First-principles data

pristine (111) facet of Ni, ordered monolayer of the amine C10H6F17N (R-NH2 → RNH2*, R = 1H,1H,2H,2H-perfluorodecyl), 3.21 molecules/nm², 1 per cell by r2SCAN+rVV10 on rev-vdW-DF2 geometries (remark: not checked against measurements; uncertain by about 0.2 μB) => change in the ferromagnetic slab's spin moment on coating -0.3 μB per molecule